DFT results

| Formula | Symmetry | Case | Method | Remark | Result |
|---|---|---|---|---|---|
| W3Ge2Si4(100) surface | C2/m, #12 | 6.0-Å-thick slab | r2SCAN+SOC | - | electronic DOS in a window of about ±0.2 eV centered on the Fermi energy 0.361 states/eV per atom |
| Pt2Bi3Sb(0001) surface | R-3, #148 | 4.0-Å-thick slab | GGA-PBEsol | doubtful | electronic DOS in a window of about ±0.2 eV centered on the Fermi energy 0.357 states/eV per atom |
| In | Im-3m | (001) surface, 13.3 Å film | GGA-PBE | - | electronic DOS in a window of about ±0.2 eV centered on the Fermi energy 0.641 states/eV per atom |
| NiAg | Pm-3m | (110) surface, 17.0 Å film | GGA-PBEsol | - | electronic DOS in a window of about ±0.2 eV centered on the Fermi energy 1.331 states/eV per atom; spin polarization near the Fermi level -63.76 %; largest local spin magnetic moment μ_spin 0.467 Bohr magnetons |